| crystal | symmetry | system | method | remark | result |
|---|---|---|---|---|---|
| β-Si3N4(0001) bearing 6.0 NH2 groups and 6.0 NH groups per nm² | - | reaction N-H* + Ta(NtBu)(NEt2)3 → N-Ta(NtBu)(NEt2)2* + HNEt2 (first ligand exchange), 1.50 nm² cell | r2SCAN+rVV10 | - | QTAIM (Bader) charge of the reacting H atom at the transition state 0.46 e; QTAIM (Bader) charge of the reacting Ta atom at the transition state 2.54 e |
| diamond cubic silicon | Fd-3m | beryllium substitutional, charge -1, C3v but nearly Td symmetry, local vibrational mode: the highest of 2, mainly a stretch of Si-Be, degenerate | r2SCAN meta-GGA | a nearby empty level may soften the modes too much | vibrational frequency in the harmonic approximation 589 1/cm; harmonic vibrational frequency (64-site supercell) 575 1/cm; harmonic wavenumber for ²⁸Si → ³⁰Si substitution at a site 2.20 Å from the Be atom of the defect 586 1/cm |
| wurtzite GaN alloyed with Ca and Zr at 12.5% and 12.5% of the cation sites, respectively | - | stress-free, one quasi-random Ga36Ca6Zr6N48 cell, uniform polarization reversal through the layered hexagonal structure | r2SCAN+rVV10 | this method missed its lab check; real films switch at far lower fields | forward intrinsic coercive field (maximum-slope estimate from the switching path) 24.1 MV/cm; intrinsic coercive field from the maximum slope of the switching path, backward 24.5 MV/cm |
| ligand exchange [TaO(OH)3(H2O)2] + H2NSO3⁻ + H⁺ → [Ta(H2NSO3)(OH)4(H2O)] + H2O in water | - | ligand, in any protonation state: sulfamate | r2SCAN-D4/SMD//B3LYP-D4 with 12 explicit outer waters | not checked against measurements, and ωB97M-V/SMD's mean absolute error on binding constants is 1.8 log units | log K at 25 °C -0.7 |
| amorphous In-Ga-Zn oxide (In:Ga:Zn = 10:1:1) | - | In atom (neighbours O at 2.10, 2.11, 2.11 and 2.22 Å; H at 1.97 Å; nearest metal In at 3.24 Å; 1.97 Å from the defect) at an O vacancy holding one H (charge -1; as H on metal; the missing O was bonded to 3 In; nearest metals In at 2.1 Å, In at 2.2 Å, In at 2.4 Å, Ga at 2.9 Å and In at 3.5 Å) | r2SCAN meta-GGA | not checked against measurements; a learned potential made the glass; it may ionize in a larger cell; metals trap two of the electrons, and in HSE06 such forms are almost never as stable as charge +1; includes a lasting rearrangement of the glass; without the cell's charged background, about 0.2 eV higher per unit of positive charge; with the core hole its sign may differ | ΔE_B(In 1s, initial state) with respect to the pristine-film In average 0.31 eV; initial-state chemical shift of the In 1s XPS binding energy from the same atom's defect-free value 0.10 eV |
| gallium zinc oxide (amorphous, 5 Ga per 1 Zn) | - | Ga atom (bonded to 4 O; 3.27 Å from the defect) at an O vacancy (charge +2; the missing O was bonded to 2 Ga and 1 Zn; nearest metals Ga at 2.0 Å, Zn at 2.4 Å, Ga at 2.9 Å, Ga at 3.0 Å and Ga at 3.1 Å) | HSE06 on r2SCAN geometries | such values missed their lab check; a learned potential made the glass; includes a lasting rearrangement of the glass | NQCC C_Q for Ga-71 33.9 MHz |
| isolated Ru adatom on a pseudomorphic Ni monolayer on Cu(111) | - | - | transition-state theory on r2SCAN+rVV10 with PBEsol's prefactor | not checked against measurements; the added element's arrangement is assumed | surface-diffusion hop rate per path, lowest-barrier direction, 25 °C 4.6e+10 s⁻¹; surface-diffusion hop rate per path, lowest-barrier direction, 100 °C 1.1e+11 s⁻¹ |
| bixbyite In2O3 | Ia-3 | vacancy of In, on the In site with 6 O neighbours at a mean 2.19 Å, net spin 2 μB at charge +1 and 1 μB at charge 0 | HISS + one-dimensional multiphonon theory with HSE06 coupling | the same atoms are lower as another defect; other routes probably dominate; depends on where the coupling is taken; such values missed their lab check badly, and real capture can be far faster | direct non-radiative multiphonon capture cross-section for electrons at 300 K, defect initially in charge state +1 2.1e-16 cm² |
| gas-phase dissociative ionization e⁻ + GaH3(NCMe) → GaH3 + MeCN⁺ + 2 e⁻ | - | NCMe: acetonitrile | B2GP-PLYP-D3(BJ)//ωB97X-D3(BJ) | not checked against measurements | thermochemical threshold E_th(0 K) 12.68 eV |
| one Ir atom on free-standing graphene with a divacancy whose 4 rim atoms are each terminated by one H | - | - | RPBE on r2SCAN+rVV10 geometries | not checked against measurements; a trap on the path costs more to leave; leaving the opening costs more | permeation barrier across the sheet, referenced to the landing site 1.07 eV |
| gaseous AlCl2(NHtBu) | - | name: (tert-butylamido)dichloroaluminium | binary-encounter-Bethe (BEB) theory on Hartree-Fock orbitals with an ωB97M-V threshold | not checked against measurements | ⟨σ_ion v⟩ for Maxwellian electrons at kT_e = 2 eV 3.4e-16 m³/s; ⟨σ_ion v⟩ for Maxwellian electrons at kT_e = 3 eV 3.2e-15 m³/s; ⟨σ_ion v⟩ for Maxwellian electrons at kT_e = 5 eV 2.4e-14 m³/s; ⟨σ_ion v⟩ for Maxwellian electrons at kT_e = 10 eV 1.4e-13 m³/s |
| an isolated pair of neutral Ne and Ti atoms | - | lowest electronic state found, head-on collision, by centre-of-mass energy | scalar-relativistic Hartree-Fock | not checked against measurements | closest-approach distance at 1000 eV 0.3983 Å; closest-approach distance at 3000 eV 0.2444 Å |
| the reaction HF* + O* → OH* + F* on W(110) | - | - | harmonic transition-state theory on optB88-vdW//rev-vdW-DF2 | the same calculation in rev-vdW-DF2 missed its lab check on barriers | log10 k_fwd (s⁻¹ per site, unit coverages) at 200 °C 11.9; log10 k_fwd (s⁻¹ per site, unit coverages) at 300 °C 11.8; log10 k_fwd (s⁻¹ per site, unit coverages) at 400 °C 11.8; log10 k_b (s⁻¹ per site, unit coverages) at 300 °C 10.1 |
| an adlayer of Al(CH3) on Al/Rh-terminated RhAl(110) | - | 1.01 nm² cell | r2SCAN+rVV10//rev-vdW-DF2 | not checked against measurements; at best metastable in rev-vdW-DF2 | adsorbate formation energy averaged over the layer, 9.9 nm⁻², with chemical potentials set by Al(s), CH4(g) and H2(g) -0.29 eV |
| non-crystalline In–Ga–Zn oxide with [In]:[Ga]:[Zn] = 1:3:2 | - | O atom (of a hydroxyl; neighbours Ga at 1.95 Å (which has 3 O), In at 2.15 Å (6 O); H at 0.988 Å; 0.99 Å from the defect) at interstitial H (charge -1; as a hydroxyl; nearest metals Ga at 2.4 Å, In at 2.7 Å, In at 2.8 Å, Ga at 3.1 Å and Zn at 3.4 Å) | LAK ΔSCF on r2SCAN geometries | a learned potential made the glass; metals trap two of the electrons, and in HSE06 such forms are almost never as stable as charge +1; without the cell's charged background, about 0.2 eV higher per unit of positive charge | oxygen 1s core-level binding energy minus its mean value in the film without defects 0.81 eV |
| Pd5/Ru(0001) | - | lowest form found, unreacted with the surface | DFT (PBEsol) | the same calculation in r2SCAN+rVV10 missed its lab check | energy gain per atom on clustering of isolated adatoms (positive if clustering is favourable) 0.34 eV; excess energy per atom relative to the bulk metal 0.00 eV; per-atom atomization energy of the supported cluster, to free atoms and the bare surface 4.45 eV; ΔE of fission into supported clusters of size 3 and 2 0.73 eV |